Computed values

When RbNiGeO4 in #33 is calculated with PBE+U, the unit cell dimension a is 8.947 Å, the b-axis length is 9.460 Å and the unit-cell edge length c is 5.609 Å.